1. amorphous In-Zn-O with In:Zn = 5:1, In atom (bonded to 5 O; 2.69 Å from the defect) at interstitial H (charge +1; as a hydroxyl; nearest metals In at 2.5 Å, In at 2.6 Å, In at 2.7 Å, In at 2.8 Å and Zn at 2.9 Å): LAK on r²SCAN geometries (remark: such values missed their lab check, which had only other elements; a learned potential made the glass) quadrupole coupling C_Q of ¹¹⁵In -274 MHz
2. amorphous 3:2:1 indium-gallium-zinc oxide, In atom (neighbours O at 2.07, 2.13, 2.18, 2.21, 2.26 and 2.31 Å; nearest metal In at 2.96 Å; 2.97 Å from the defect) at interstitial H (charge +1; as a hydroxyl; nearest metals In at 2.6 Å, In at 2.7 Å, In at 2.7 Å, Ga at 2.8 Å and In at 3.0 Å): r²SCAN (remark: such values missed their lab check, which had only other elements; a learned potential made the glass) quadrupole coupling C_Q of ¹¹⁵In 109 MHz, field-gradient asymmetry η 0.66
3. amorphous 3:1:1 indium-gallium-zinc oxide, In atom (bonded to 6 O at 2.15 to 2.28 Å), defect-free, melt-quenched sample 6: r²SCAN with semicore states (remark: such values missed their lab check, which had only other elements; a learned potential made the glass) quadrupole coupling C_Q of ¹¹⁵In -114 MHz
4. amorphous In-Zn-O with In:Zn = 1:1, In atom (bonded to 5 O; 3.61 Å from the defect) at interstitial H (charge -1; as H on metal; nearest metals Zn at 1.6 Å, Zn at 1.6 Å, In at 2.9 Å, In at 2.9 Å and In at 3.2 Å): r²SCAN (remark: such values missed their lab check, which had only other elements; a learned potential made the glass; usually not the lowest form at this charge; includes a lasting rearrangement of the glass) quadrupole coupling C_Q of ¹¹⁵In 191 MHz, field-gradient asymmetry η 0.54
5. amorphous In-Ga-O with In:Ga = 2:1, In atom (bonded to 5 O at 2.09 to 2.17 Å), defect-free, melt-quenched sample 5: r²SCAN with semicore states (remark: such values missed their lab check, which had only other elements; a learned potential made the glass) quadrupole coupling C_Q of ¹¹⁵In -171 MHz
6. amorphous 2:1:3 indium-gallium-zinc oxide, In atom (bonded to 5 O at 2.06 to 2.30 Å), defect-free, melt-quenched sample 4: LAK on r²SCAN geometries (remark: such values missed their lab check, which had only other elements; a learned potential made the glass) quadrupole coupling C_Q of ¹¹⁵In -257 MHz
7. amorphous 4:1:1 indium-gallium-zinc oxide, In atom (bonded to 5 O; 3.82 Å from the defect) at an O vacancy holding one H (charge -1; as H on metal; the missing O was bonded to 3 In; nearest metals In at 2.0 Å, In at 2.1 Å, In at 2.3 Å, In at 3.1 Å and In at 3.3 Å): LAK on r²SCAN geometries (remark: such values missed their lab check, which had only other elements; a learned potential made the glass; metals trap two of the electrons, and in HSE06 such forms are almost never as stable as charge +1; includes a lasting rearrangement of the glass) quadrupole coupling C_Q of ¹¹⁵In 335 MHz
8. amorphous 5:1:3 indium-gallium-zinc oxide, In atom (bonded to 5 O; 3.79 Å from the defect) at an O vacancy holding one H (charge -1; as H on metal; the missing O was bonded to 4 In; nearest metals In at 1.7 Å, In at 1.8 Å, In at 2.2 Å, In at 2.4 Å and Zn at 3.2 Å): LAK on r²SCAN geometries (remark: such values missed their lab check, which had only other elements; a learned potential made the glass; it may ionize in a larger cell; metals trap two of the electrons, and in HSE06 such forms are almost never as stable as charge +1) quadrupole coupling C_Q of ¹¹⁵In 114 MHz
9. amorphous 1:4:1 indium-gallium-zinc oxide, In atom (bonded to 6 O; 2.38 Å from the defect) at an O vacancy (charge +2; the missing O was bonded to 3 In and 1 Ga; nearest metals In at 2.4 Å, In at 2.5 Å, In at 2.5 Å, Ga at 2.5 Å and Ga at 3.2 Å): LAK on r²SCAN geometries (remark: such values missed their lab check, which had only other elements; a learned potential made the glass; includes a lasting rearrangement of the glass) quadrupole coupling C_Q of ¹¹⁵In -206 MHz
10. amorphous In-Zn-O with In:Zn = 2:1, In atom (bonded to 5 O at 2.06 to 2.35 Å), defect-free, melt-quenched sample 5: LAK on r²SCAN geometries (remark: such values missed their lab check, which had only other elements; a learned potential made the glass) quadrupole coupling C_Q of ¹¹⁵In -210 MHz
11. amorphous In-Zn-O with In:Zn = 1:3, In atom (bonded to 5 O at 2.09 to 2.20 Å), defect-free, melt-quenched sample 7: r²SCAN with semicore states (remark: such values missed their lab check, which had only other elements; a learned potential made the glass) quadrupole coupling C_Q of ¹¹⁵In -144 MHz
12. amorphous InGaZnO4, In atom (bonded to 6 O; 2.49 Å from the defect) at interstitial H (charge +1; as a hydroxyl; nearest metals Ga at 2.3 Å, In at 2.5 Å, Zn at 2.5 Å, In at 2.8 Å and In at 3.4 Å): r²SCAN (remark: such values missed their lab check, which had only other elements; a learned potential made the glass; includes a lasting rearrangement of the glass; the sign means little, as η is near 1) quadrupole coupling C_Q of ¹¹⁵In 239 MHz, field-gradient asymmetry η 0.92
13. amorphous 2:1:2 indium-gallium-zinc oxide, In atom (bonded to 5 O; to 4 O without the defect; 3.70 Å from the defect) at an O vacancy (charge 0; the missing O was bonded to 2 In and 1 Zn; nearest metals In at 1.7 Å, In at 1.9 Å, Zn at 2.0 Å, Zn at 2.9 Å and Ga at 3.6 Å): LAK on r²SCAN geometries (remark: such values missed their lab check, which had only other elements; a learned potential made the glass) quadrupole coupling C_Q of ¹¹⁵In 227 MHz
14. amorphous In-Ga-O with In:Ga = 1:2, In atom (bonded to 5 O; 3.96 Å from the defect) at an O vacancy holding one H (charge +1; as H on metal; the missing O was bonded to 3 In and 1 Ga; nearest metals Ga at 1.9 Å, In at 2.1 Å, In at 2.3 Å, In at 2.7 Å and In at 3.6 Å): HSE06 on r²SCAN geometries (remark: such values missed their lab check, which had only other elements; a learned potential made the glass) quadrupole coupling C_Q of ¹¹⁵In 215 MHz
15. amorphous In-Ga-O with In:Ga = 3:1, In atom (bonded to 5 O and 1 H; to 5 O without the defect; 2.01 Å from the defect) at interstitial H (charge -1; as H on metal; nearest metals In at 1.7 Å, In at 2.0 Å, In at 3.0 Å, In at 3.3 Å and In at 3.4 Å): LAK on r²SCAN geometries (remark: such values missed their lab check, which had only other elements; a learned potential made the glass; usually not the lowest form at this charge) quadrupole coupling C_Q of ¹¹⁵In 130 MHz
16. amorphous 2:3:1 indium-gallium-zinc oxide, In atom (bonded to 5 O; to 4 O without the defect; 2.80 Å from the defect) at interstitial H (charge -1; as a hydroxyl; nearest metals Ga at 2.3 Å, In at 2.8 Å, In at 2.8 Å, In at 2.9 Å and Ga at 2.9 Å): LAK on r²SCAN geometries (remark: such values missed their lab check, which had only other elements; a learned potential made the glass; metals trap two of the electrons, and in HSE06 such forms are almost never as stable as charge +1; includes a lasting rearrangement of the glass) quadrupole coupling C_Q of ¹¹⁵In -299 MHz